DFT results

1. Cu3Al (space group I4/mmm), (112) surface: DFT-PBEsol γ_surf 1.55 J m-2
2. trigonal Tl2Pb (space group #164): DFT-r2SCAN density ρ 11.18 g/cm³, energy relative to competing phases 8 meV/atom, E_coh 2.33 eV atom⁻¹, N(E_F) 0.44 per eV per atom
3. hexagonal LaP (space group #194), temperature: 900, bands: hse06, carriers: electrons, doping: 19: r²SCAN's bands fitted to HSE06's (with spin-orbit coupling) SOC-included HSE06 gap of the input bands 0.19 eV
4. orthorhombic Mo3GeSi5 (space group #42): DFT-PBEsol V/N 13.5 Å³ per atom
5. orthorhombic RbGeF3 (space group #33): DFT-HSE06 theoretical electronic band gap 5.69 eV
6. rhombohedral Sn4Sb3 (space group #166): rev-vdW-DF2 magnetic moment 0.00 μB/atom
7. BaCa2MgCd5AsP5 (space group P3m1): DFT-r2SCAN CB to CB+1 separation ΔE at the CBM k-point 0.13 eV, minimum splitting between the top two valence bands near the VBM 0.00 eV, hole effective mass in the lightest direction 0.41 m_e, hole effective mass in the heaviest direction 2.85 m_e, abs(E_v↑ − E_v↓) 0.00 eV, energy separation to the next band at the valence band maximum 0.00 eV
8. Nb4NiP (space group P4/mcc): r²SCAN+rVV10 density ρ 8.24 g/cm³, energy relative to competing phases 100 meV/atom, E_coh 6.43 eV atom⁻¹, N(E_F) 0.72 per eV per atom
9. cubic MgNbRuIn (space group #216): DFT-HSE06 theoretical electronic band gap 1.04 eV
10. (10-10) hexagonal MoSi surface (space group #187): DFT-r2SCAN γ_surf 2.38 J m-2
11. rhombohedral MgZnS2 (space group #160): DFT-HSE06 theoretical electronic band gap 3.58 eV
12. (320) orthorhombic CuGaS2 surface (space group #29): DFT-r2SCAN γ_surf 0.57 J m-2
13. orthorhombic KNaGa2Sb8 (space group #31), temperature: 300: r²SCAN+rVV10 κ_L,c(300 K) from DFT (r2SCAN) + phonon BTE 0.39 W m-1 K-1
14. rhombohedral Co4Sn3Sb6S3 (space group #148), temperature: 300: DFT-r2SCAN κ_L,c(300 K) from DFT (r2SCAN) + phonon BTE 1.96 W m-1 K-1
15. Li2CdSi (space group P63/mmc): r²SCAN+rVV10 V/N 17.6 Å³ per atom
16. hexagonal Ge4Te3Se (space group #186): r²SCAN+rVV10 magnetic moment 0.00 μB/atom